V_O–2H complex near the a-HfO2/monolayer WS2 interface, 1.1 Å into the a-HfO2 from interface 1 | r2SCAN+rVV10 (remark: one site in one model; a metastable level in HSE06; the same calculation in HSE06 missed its lab check) | trap level Et(+1/0) measured from EV of the WS2 monolayer 0.98 eV